{"formula": "Sn5Si3", "sg": "P3m1, trigonal", "xc": "GGA-PBEsol", "average volume per atom [Å3/atom]": 28.5}